formula	system	theory	remark	result
gaseous RhCp(CNMe)⁻	doublet, anion of: (cyclopentadienyl)(methyl isocyanide)rhodium	ωB97X-D3(BJ)	-	Hirshfeld charge q(Rh) 0.04 e; Hirshfeld charge of the cyclopentadienyl ligand -0.60 e; Hirshfeld charge on the methyl isocyanide ligand -0.44 e; unpaired spin population on rhodium from Hirshfeld analysis 0.80; Hirshfeld spin density on the cyclopentadienyl ligand 0.14; Hirshfeld spin population on the methyl isocyanide ligand 0.06
gaseous RhCp(CO)(py)⁻	doublet, anion of: carbonyl(cyclopentadienyl)(pyridine)rhodium	ωB97X-D3(BJ)	-	Hirshfeld charge q(Rh) 0.26 e; Hirshfeld charge of the cyclopentadienyl ligand -0.42 e; charge on the carbonyl ligand from Hirshfeld population analysis -0.24 e; Hirshfeld charge on the pyridine ligand -0.60 e; unpaired spin population on rhodium from Hirshfeld analysis 0.02; Hirshfeld spin density on the cyclopentadienyl ligand 0.01
gaseous Rh(acac)3	name: tris(acetylacetonato)rhodium	ωB97X-D3(BJ)	-	Hirshfeld charge q(Rh) 0.56 e; Hirshfeld charge on each acetylacetonato ligand -0.19 e
gaseous Rh(CO)4⁻	singlet, anion of: tetracarbonylrhodium	ωB97X-D3(BJ)	-	Hirshfeld charge q(Rh) 0.04 e; Hirshfeld charge q(CO) of each carbonyl ligand -0.26 e
gaseous Rh(NMe2)2	name: bis(dimethylamido)rhodium	ωB97X-D3(BJ)	-	Hirshfeld charge q(Rh) 0.26 e; Hirshfeld charge on each NMe2 ligand -0.13 e; unpaired spin population on rhodium from Hirshfeld analysis 0.91; Hirshfeld spin population per dimethylamido ligand 0.04
gaseous RhBr⁺	quartet, cation of: rhodium monobromide	ωB97X-D3(BJ)	-	Hirshfeld charge q(Rh) 0.84 e; Hirshfeld charge q(Br) 0.16 e; unpaired spin population on rhodium from Hirshfeld analysis 2.30; unpaired spin population on bromine from Hirshfeld analysis 0.70
gaseous RhMeCl2	name: dichloro(methyl)rhodium	ωB97X-D3(BJ)	a ground state's spin is unsure	Hirshfeld charge q(Rh) 0.47 e; methyl ligand charge (Hirshfeld) 0.00 e; partial charge per Cl atom (Hirshfeld) -0.24 e; unpaired spin population on rhodium from Hirshfeld analysis 1.61; methyl Hirshfeld spin population -0.02; spin population (Hirshfeld) of each chlorine atom 0.20
gaseous RhCl2Br	name: bromodichlororhodium	ωB97X-D3(BJ)	a ground state's spin is unsure	Hirshfeld charge q(Rh) 0.44 e; partial charge per Cl atom (Hirshfeld) -0.16 e; Hirshfeld charge q(Br) -0.12 e
gaseous Rh(C5Me5)(cod)⁺	doublet, cation of: (1,5-cyclooctadiene)(pentamethylcyclopentadienyl)rhodium	ωB97X-D3(BJ)	-	Hirshfeld charge q(Rh) 0.39 e; Hirshfeld charge on the pentamethylcyclopentadienyl ligand 0.36 e; Hirshfeld charge on the 1,5-cyclooctadiene ligand 0.25 e; unpaired spin population on rhodium from Hirshfeld analysis 0.42; Hirshfeld spin population on the pentamethylcyclopentadienyl ligand 0.37; Hirshfeld spin population on the 1,5-cyclooctadiene ligand 0.21
gaseous Rh(acac)(chd)⁺	doublet, cation of: (acetylacetonato)(1,3-cyclohexadiene)rhodium	ωB97X-D3(BJ)	-	Hirshfeld charge q(Rh) 0.59 e; total Hirshfeld charge of the acac fragment -0.05 e; Hirshfeld charge on the 1,3-cyclohexadiene ligand 0.46 e; unpaired spin population on rhodium from Hirshfeld analysis 0.95; Hirshfeld spin population on the acetylacetonato ligand 0.03; Hirshfeld spin population on the 1,3-cyclohexadiene ligand 0.01
gaseous RhH2F	name: fluorodihydridorhodium	ωB97X-D3(BJ)	a species has a lower, rearranged form	Hirshfeld charge q(Rh) 0.41 e; partial charge per H atom (Hirshfeld) -0.04 e; Hirshfeld charge q(F) -0.32 e
gaseous RhF2Cl⁺	quartet, cation of: chlorodifluororhodium	ωB97X-D3(BJ)	-	Hirshfeld charge q(Rh) 0.96 e; partial charge per F atom (Hirshfeld) -0.12 e; Hirshfeld charge q(Cl) 0.28 e; unpaired spin population on rhodium from Hirshfeld analysis 1.77; spin population (Hirshfeld) of each fluorine atom 0.29; unpaired spin population on chlorine from Hirshfeld analysis 0.65